Simulation summary

A neutral As vacancy in Sn6As2Se3S in P-1 (36-atom cell) was studied in DFT (PBEsol), where its electronic DOS in a window of about ±0.4 eV centered on the Fermi energy equals 0.339 states/eV per atom.
The Vac_Mo^0 defect (site 2 of 2) in VMo2TaS8 in Pmm2 (supercell size: 24 atoms, reference: pure elements) was studied in r²SCAN+D3(BJ) (remark: doubtful: the cell, or its vacuum, may be too small for this result), where its defect formation energy equals 5.07 eV.
A (100) film of HfAu4Ga (about 7 Å thick ({110} on the underlying tetragonal axes), with Ag for the outermost Au) was studied in r2SCAN meta-GGA, where its electron work function equals 4.62 eV.
Within r2SCAN meta-GGA, the V_Ca^0 defect in CaRh3Sn2 in P6mm (supercell size: 36 atoms) is found to have an electronic DOS in a window of about ±0.4 eV centered on the Fermi energy of 0.530 states/eV per atom.